DFT results

## NdIr2Ge2 (P4/nmm)
LDA+U results
density of states within about 0.2 eV of the Fermi energy: 0.542 states/eV per atom
spin polarization P close to the Fermi level: -1.80 %
largest atomic spin magnetic moment: 3.030 μ_B

## stannite Cu2ZnGeSe4 (I-42m), As substituting for Se, 1 in 16
DFT (r2SCAN) results
ΔE_sub: 0.90 eV

## monoclinic vanadium boride (VB3) (C2/m), (001) surface, d_slab = 16.5 Å
DFT (PBEsol) results
surface energy: 3.91 J m-2

## Co2Ni4Al9 (R3)
TPSS results
remark: doubtful: it includes the strain energy of another functional's geometry
energy of mixing ΔE_mix (reference states: Co2Al3 and Ni2Al3, both in space group P-3m1): -6.233 meV per atom

## V2Au3 (P4/nmm), (110) surface, 4.6 Å film
DFT (PBEsol) results
remark: not the ground state; doubtful: the cells may be in different spin or electronic states, so their differences needn't come from the stated change
magnetic moment: 0.45 μB/atom

## monoclinic vanadium indium fluoride (VInF3) (C2/m), (010) surface, d_slab = 8.0 Å
r2SCAN+D3(BJ)-ATM results
remark: doubtful
E_vac − E_F: 3.87 eV

## TaNb4Cu4Si4 (I4/m), neutral Si vacancy, 26-atom cell
DFT (r2SCAN) results
average outward displacement of the defect's nearest neighbors: -0.045 Å
maximum host-atom displacement: 0.139 Å

## Sn3AsTe2 (I4/mmm), (110) surface, 12.1 Å film
r2SCAN-L results
remark: doubtful: it includes the strain energy of another functional's geometry
surface energy: 0.15 J m-2

## orthorhombic Al3B2As5 (Imm2), (100) surface, d_slab = 3.7 Å
DFT (r2SCAN) results
IP: 5.69 eV

## orthorhombic niobium platinum silicide (NbPtSi) (Pnma), Ta atom occupying a Nb lattice site (TaNb), 1 in every 8 substituted
DFT (r2SCAN) results
lattice parameter along the a axis: 6.461 Å
b-axis lattice constant: 3.817 Å
c-axis lattice parameter: 7.386 Å
average bond length at the dopant site (13 nearest neighbors): 2.898 Å
relative variation of the volume per atom: -0.085 %

## WTaS3Se, neutral missing W atom (VW) in a sheet, 36-site supercell, all Δμ = 0 relative to the elemental phases
r2SCAN+SOC results
remark: doubtful: it includes the strain energy of another functional's geometry
formation enthalpy: 5.17 eV

## trigonal intermetallic Fe2Co (P-3m1)
DFT (PBEsol) results
volume per atom: 11.0 Å³ per atom

## Ge2Bi2Se5, 2D form
vdW-DF3-opt2 results
IP: 5.77 eV

## rhombohedral intermetallic Fe5Al2 (R-3m), (0001) surface, d_slab = 11.6 Å
PET-OMat-S (machine-learned potential) results
surface energy: 2.43 J m-2

## orthorhombic intermetallic CoCuInBi (Pmc21), (110) surface, d_slab = 6.4 Å
PBEsol+SOC results
magnetic moment: 0.26 μB/atom

## SiGe (Fmmm), (100) surface, 13.7 Å film, hydrogen-capped
HSEsol results
computed band gap E_g: 1.08 eV
lab value: Si0.5Ge0.5 (alloy, amorphous): optical gap 1.43 eV (film, hydrogenated a-Si,Ge:H, about 50 at.% Ge, magnetron sputtered, Tauc plot)

## MgHf4In5 (P4/mmm), neutral Hf vacancy (site 2 of 2), 40-atom cell
DFT (r2SCAN) results
density of states within about 0.4 eV of the Fermi energy: 0.496 states/eV per atom

## monoclinic cesium rubidium lithium antimonide (Cs3RbLi2Sb2) (Pm)
DFT (r2SCAN) results
remark: doubtful
directional harmonic mean hole mass ⟨1/m_h*⟩⁻¹: 4.448 m_e

## rhombohedral Mo3Si4C7 (R3m)
PET-OMat-S (machine-learned potential) results
C44: 53.75 GPa
Hill-averaged Poisson ratio: 0.325

## tetragonal intermetallic Ir4RhAl5 (P4/mmm), (110) surface, d_slab = 6.3 Å
hybrid DFT (HSE06) results
remark: doubtful: it includes the strain energy of another functional's geometry
surface energy: 2.24 J m-2

## trigonal hafnium zirconium tungsten nitride (HfZr2W3N6) (P3)
DFT (LDA) results
remark: doubtful: it includes the strain energy of another functional's geometry
energy of mixing ΔE_mix (reference states: HfWN2 and ZrWN2, both in space group P-6): -0.133 meV per atom

## CsZnBr3 (C2/m), (001) surface, 17.4 Å film
DFT (PBEsol) results
electron affinity χ: 2.45 eV

## monoclinic PtSn2S2Se4 (Cm)
HSE06+D3(BJ) results
computed band gap E_g: 1.30 eV

## RbCaSb (P4/nmm), (100) surface, 8.0 Å film
hybrid DFT (HSE06) results
IP: 3.80 eV

## tetragonal Ge2Si3 (I-4m2), neutral missing Si atom (VSi) (site 2 of 3), supercell of 30 atoms, under germanium-rich conditions
PET-MAD-S 1.6 (machine-learned potential) results
formation enthalpy: 3.84 eV

## cubic barium radium telluride (Ba3RaTe4) (Pm-3m)
PET-MAD-S 1.6 (machine-learned potential) results
Hill shear modulus: 16.28 GPa
aggregate Young's modulus Y (VRH): 40.90 GPa
highest zone-center phonon frequency of the computed cell: 99.13 cm-1
energy of mixing ΔE_mix (reference states: RaTe and BaTe, both in space group Fm-3m): -9.796 meV per atom
Hill-averaged Poisson ratio: 0.256
aggregate compressional wave velocity V_P: 3.050 km s⁻¹

## AsP5, sheet
DFT (LDA) results
remark: doubtful
IP: 5.28 eV

## hexagonal intermetallic VCu2 (P6/mmm), (10-10) surface, d_slab = 17.9 Å
DFT (PBEsol) results
E_vac − E_F: 5.16 eV

## monoclinic hafnium zirconium tantalum selenide (HfZr2TaSe8) (P2/m), neutral missing Zr atom (VZr) (site 2 of 2), supercell of 24 atoms
HSE12 results
remark: doubtful: the cell, or its vacuum, may be too small for this result
density of states within about 0.4 eV of the Fermi energy: 0.245 states/eV per atom

## stannite copper cadmium germanium selenide, Hg atom occupying a Cd lattice site (HgCd), 1 in every 5 substituted
revM06 results
computed width of the largest electronic gap close to E_F: 2.611 eV
computed occupied-unoccupied gap: 2.611 eV
lab value: undoped Cu2CdGeSe4 (stannite, I-42m): band gap 1.29 eV (300 K, indirect)

## KSnH (P21/m), (010) surface, 11.4 Å film
DFT (r2SCAN) results
surface energy: 0.44 J m-2

## rhombohedral Cd4MgS3Se2 (R3m), (11-20) surface, d_slab = 6.3 Å
HISS results
computed band gap E_g: 3.10 eV